First-principles data

* triclinic C₁₂H₁₂Cl₁₂ in P1̄: LDA mean electron mass 2.26 electron masses
* cubic strontium metasilicate in Pm3̄m, -1.5% biaxial strain in (001), no Poisson relaxation: PBEsol mean electron mass 0.35 electron masses
* phenacite-type germanium(IV) nitride: PBEsol+D3(BJ) mean electron mass 0.26 electron masses
* PbAg2GeO4 in I222, at 8 GPa: PBEsol mean electron mass 0.73 electron masses
* tetragonal NaPbSeF in P4/nmm: PBEsol (remark: doubtful) mean electron mass 0.36 electron masses
* monoclinic CsKPH₅ in Cm: optB88-vdW (remark: doubtful) mean electron mass 0.85 electron masses
* tetragonal Cs₂TlCl₅ in I4mm, uniaxial [110] strain of +0.75%: HSE06 mean electron mass 0.72 electron masses
* Rb2SnClBr5 in I4mm: PBEsol mean electron mass 0.32 electron masses